DFT results

With r²SCAN on HSE06 geometries, we obtain for a defect pair of interstitial H and an As dopant on a Si site in low quartz (SiO₂) (charge +1, spin 1/2, about C1 symmetry, nucleus: O with 1 H at 0.99 Å, 1 Si at 1.68 Å and 1 As at 2.20 Å, 2.2 Å from the atom with the most spin) (remark: this charge is never the stable one) an e²qQ/h for ¹⁷O of 6.24 MHz and a N↑ − N↓ in the atom's Voronoi cell of 0.181 electrons.